Simulation summary

aqueous equilibrium [TaO(OH)3(H2O)2] + HSO3⁻ + H⁺ ⇌ [Ta(SO3)(OH)3(H2O)] + 2 H2O, ligand, in any protonation state: sulfite | PBE0-D3(BJ)/SMD//B3LYP-D4 with no outer waters and a literature proton hydration energy (remark: not checked against measurements, and ωB97M-V/SMD's mean absolute error on binding constants is 8.1 log units) | decimal logarithm of the equilibrium constant K at 25 °C: 10.6
the aqueous equilibrium [VOF2(HF)(H2O)2]⁺ + HF ⇌ [VOF2(HF)2(H2O)]⁺ + H2O | ωB97M-V/SMD//B3LYP-D4 with no outer waters (remark: not checked against measurements, and ωB97M-V/SMD's mean absolute error on binding constants is 8.1 log units) | decimal logarithm of the equilibrium constant K at 25 °C: -10.7 | standard Gibbs free energy change for the reaction at 25 °C: 61.2 kJ/mol